VIrAl₂ (Fm-3m), palladium at the iridium position, 1 out of 8 by PET-OMat-S (machine-learned potential) => substitutional energy 0.44 eV
PtAgCu2 (I4/mmm), Ni substituting for Cu, 1 in 16 by r²SCAN => substitutional energy 0.47 eV
V₂NbMoS₈ (Imm2), hafnium at the vanadium position, 1 out of 4 by r2SCAN+D3(BJ) (remark: doubtful: it includes the strain energy of another functional's geometry) => substitutional energy -1.09 eV
IrSn (P-3m1), tungsten at the tin position, 1 out of 18 by r²SCAN => substitutional energy 1.13 eV
In₆GaPAs₆ (Cm), silicon at the arsenic position (site 2 of 6), 1 out of 18 by r²SCAN => substitutional energy 1.74 eV
Sr₂Au₄AlSn₃ (P-4m2), europium at the strontium position, 1 out of 6 by GGA-PBEsol => substitutional energy -0.09 eV
MoPt2-type WPt₂, tin at the platinum position, 1 out of 18 by r2SCAN+SOC => substitutional energy 1.96 eV
titanium (P6/mmm), substitutional silver dopant (14-fold site), 1 out of 36 by r²SCAN => substitutional energy 0.80 eV
GeSi₅C₅Sn (P3), arsenic at the carbon position (site 2 of 3), 1 out of 30 by vdW-DF3-opt1 (remark: doubtful: it includes the strain energy of another functional's geometry) => substitutional energy 2.43 eV
Ga₃Al₅P₅Sb₃ (Pmm2), boron at the aluminum position (site 2 of 5), 1 out of 10 by PBEsol+D3(BJ) (remark: doubtful: it includes the strain energy of another functional's geometry) => substitutional energy 1.38 eV
YSi₃ (I4/mmm), cadmium at the yttrium position (site 2 of 2), 1 out of 8 by MACE-MPA-0 (machine-learned potential) => substitutional energy 3.15 eV
Rb₂KTeH (P4/mmm), arsenic at the tellurium position, 1 out of 8 by optB86b-vdW (remark: doubtful: it includes the strain energy of another functional's geometry) => substitutional energy 2.76 eV
Ca2BiO4 (I41/amd), Sb substituting for Bi, 1 in 4 by HSE => substitutional energy -2.69 eV
Ga4NP2As (Cm), Te substituting for P (site 2 of 4), 1 in 12 by LDA (remark: doubtful: it includes the strain energy of another functional's geometry) => substitutional energy 1.45 eV
Ca3Zn2Ga9 (C2/m), Ta substituting for Ca (12-fold site), 1 in 6 by r²SCAN => substitutional energy 3.31 eV
Cu₃Mo₂O₉ (P-1), bromine at the oxygen position (site 3 of 9), 1 out of 18 by r²SCAN (remark: doubtful) => substitutional energy 2.46 eV